Calculated properties

Task: estimate the r2SCAN result for orthorhombic La2Fe2Al in Cmmm.
Answer: free-carrier plasma frequency 2.32 eV, r.m.s. Fermi speed 2.72 ×10⁵ m/s, electrical resistivity times electron MFP 28.0 ×10⁻¹⁶ Ω m², smallest principal plasma frequency 1.50 eV, plasma frequency along the direction where it is highest 3.29 eV and resistivity scaling figure of merit ρλ for the best axis 15.3 ×10⁻¹⁶ Ω m²

Q: What does r2SCAN give for rhombohedral ScHf2Ni9 in R-3m?
A: The free-carrier plasma frequency is 2.69 eV, the r.m.s. Fermi speed is 2.02 ×10⁵ m/s, the electrical resistivity times electron MFP is 16.2 ×10⁻¹⁶ Ω m², the smallest principal plasma frequency is 2.45 eV, the plasma frequency along the direction where it is highest is 2.80 eV and the resistivity scaling figure of merit ρλ for the best axis is 15.1 ×10⁻¹⁶ Ω m².

Task: estimate the r2SCAN result for monoclinic La4CoIn in C2/m.
Answer: free-carrier plasma frequency 1.82 eV, r.m.s. Fermi speed 2.15 ×10⁵ m/s, electrical resistivity times electron MFP 34.3 ×10⁻¹⁶ Ω m², smallest principal plasma frequency 1.65 eV, plasma frequency along the direction where it is highest 2.02 eV and resistivity scaling figure of merit ρλ for the best axis 28.4 ×10⁻¹⁶ Ω m²

Q: What does r2SCAN give for rhombohedral Mg4Zn2In in R-3m?
A: The free-carrier plasma frequency is 6.63 eV, the r.m.s. Fermi speed is 9.79 ×10⁵ m/s, the electrical resistivity times electron MFP is 11.4 ×10⁻¹⁶ Ω m², the smallest principal plasma frequency is 6.62 eV, the plasma frequency along the direction where it is highest is 6.65 eV and the resistivity scaling figure of merit ρλ for the best axis is 11.3 ×10⁻¹⁶ Ω m².

Task: estimate the r2SCAN result for rhombohedral ScAg6Zn8 in R-3.
Answer: free-carrier plasma frequency 4.79 eV, r.m.s. Fermi speed 6.91 ×10⁵ m/s, electrical resistivity times electron MFP 16.0 ×10⁻¹⁶ Ω m², smallest principal plasma frequency 4.36 eV, plasma frequency along the direction where it is highest 5.55 eV and resistivity scaling figure of merit ρλ for the best axis 12.5 ×10⁻¹⁶ Ω m²

Task: estimate the r2SCAN result for LaScGa4 in P6/mmm.
Answer: free-carrier plasma frequency 4.14 eV, r.m.s. Fermi speed 4.88 ×10⁵ m/s, electrical resistivity times electron MFP 15.1 ×10⁻¹⁶ Ω m², smallest principal plasma frequency 3.84 eV, plasma frequency along the direction where it is highest 4.28 eV and resistivity scaling figure of merit ρλ for the best axis 15.0 ×10⁻¹⁶ Ω m²

Task: estimate the r2SCAN result for monoclinic Zn2Ga6Sn in C2/m.
Answer: free-carrier plasma frequency 7.49 eV, r.m.s. Fermi speed 10.8 ×10⁵ m/s, electrical resistivity times electron MFP 10.1 ×10⁻¹⁶ Ω m², smallest principal plasma frequency 7.21 eV, plasma frequency along the direction where it is highest 7.77 eV and resistivity scaling figure of merit ρλ for the best axis 9.33 ×10⁻¹⁶ Ω m²

Q: What does r2SCAN give for orthorhombic Ho3ReB7 in Cmcm?
A: The free-carrier plasma frequency is 1.86 eV, the r.m.s. Fermi speed is 2.26 ×10⁵ m/s, the electrical resistivity times electron MFP is 38.4 ×10⁻¹⁶ Ω m², the smallest principal plasma frequency is 1.57 eV, the plasma frequency along the direction where it is highest is 2.31 eV and the resistivity scaling figure of merit ρλ for the best axis is 26.5 ×10⁻¹⁶ Ω m².

Task: estimate the r²SCAN+rVV10 result for cubic Mg4Bi3 in I-43d.
Answer: free-carrier plasma frequency 3.23 eV, r.m.s. Fermi speed 4.08 ×10⁵ m/s and electrical resistivity times electron MFP 20.1 ×10⁻¹⁶ Ω m²

Task: estimate the r2SCAN result for monoclinic ordered Ta2.5Nb2.5W in C2/m.
Answer: free-carrier plasma frequency 5.33 eV, r.m.s. Fermi speed 4.22 ×10⁵ m/s, electrical resistivity times electron MFP 7.96 ×10⁻¹⁶ Ω m², smallest principal plasma frequency 4.89 eV, plasma frequency along the direction where it is highest 5.57 eV and resistivity scaling figure of merit ρλ for the best axis 7.37 ×10⁻¹⁶ Ω m²

Task: estimate the r2SCAN result for orthorhombic CrNiP in Pnma.
Answer: free-carrier plasma frequency 1.73 eV, r.m.s. Fermi speed 3.02 ×10⁵ m/s, electrical resistivity times electron MFP 53.2 ×10⁻¹⁶ Ω m², smallest principal plasma frequency 1.64 eV, plasma frequency along the direction where it is highest 1.82 eV and resistivity scaling figure of merit ρλ for the best axis 45.1 ×10⁻¹⁶ Ω m²

Task: estimate the r²SCAN+U+rVV10 result for monoclinic Au2VBr6 in C2/c.
Answer: free-carrier plasma frequency 0.67 eV, r.m.s. Fermi speed 1.26 ×10⁵ m/s, electrical resistivity times electron MFP 162 ×10⁻¹⁶ Ω m², smallest principal plasma frequency 0.15 eV, plasma frequency along the direction where it is highest 1.13 eV and resistivity scaling figure of merit ρλ for the best axis 61.7 ×10⁻¹⁶ Ω m²

Q: What does r2SCAN give for Ba2PdCuZn6 in Fm-3m?
A: The free-carrier plasma frequency is 3.48 eV, the r.m.s. Fermi speed is 4.27 ×10⁵ m/s and the electrical resistivity times electron MFP is 19.3 ×10⁻¹⁶ Ω m².

Q: What does r2SCAN give for orthorhombic LaCu3Ga2 in Cmmm?
A: The free-carrier plasma frequency is 5.28 eV, the r.m.s. Fermi speed is 6.77 ×10⁵ m/s, the electrical resistivity times electron MFP is 12.5 ×10⁻¹⁶ Ω m², the smallest principal plasma frequency is 4.92 eV, the plasma frequency along the direction where it is highest is 5.90 eV and the resistivity scaling figure of merit ρλ for the best axis is 10.1 ×10⁻¹⁶ Ω m².

Task: estimate the r2SCAN result for orthorhombic PtCu4Zn3 in Pmma.
Answer: free-carrier plasma frequency 6.44 eV, r.m.s. Fermi speed 8.45 ×10⁵ m/s, electrical resistivity times electron MFP 10.4 ×10⁻¹⁶ Ω m², smallest principal plasma frequency 6.05 eV, plasma frequency along the direction where it is highest 6.66 eV and resistivity scaling figure of merit ρλ for the best axis 9.73 ×10⁻¹⁶ Ω m²

Q: What does r2SCAN give for orthorhombic Mn2Rh3Zn in Cmmm?
A: The free-carrier plasma frequency is 2.34 eV, the r.m.s. Fermi speed is 2.15 ×10⁵ m/s, the electrical resistivity times electron MFP is 22.0 ×10⁻¹⁶ Ω m², the smallest principal plasma frequency is 1.98 eV, the plasma frequency along the direction where it is highest is 2.76 eV and the resistivity scaling figure of merit ρλ for the best axis is 16.3 ×10⁻¹⁶ Ω m².